* β-Si3N4, point defect Mn_Si, spin magnetic moments of 3 and 4 μB in charge states 0 and -1, respectively: DD-r²SCAN + one-dimensional multiphonon theory with HSE06 coupling (remark: from an extrapolated curve; other routes probably dominate; such values missed their lab check badly, and real capture can be far faster) hole trapping cross-section at 300 K, direct multiphonon mechanism, trap charge -1 before capture 1e-15 cm²